Calculations on neutral Ga–P bond hydrolysis in Ga(OH)2(H2O)–PH2 (GaP cluster model) in water (microsolvated by 6 additional waters, hydrolysis in pure water) with ωB97M-V/SMD//B3LYP-D4 (remark: this method missed its lab check; includes the metal's uptake of water; the metal may hold too few waters) yield a free energy of the intermediate with respect to the isolated reactants at 25 °C (bond unbroken, no new group on the metal center except water) of -2.8 kJ/mol.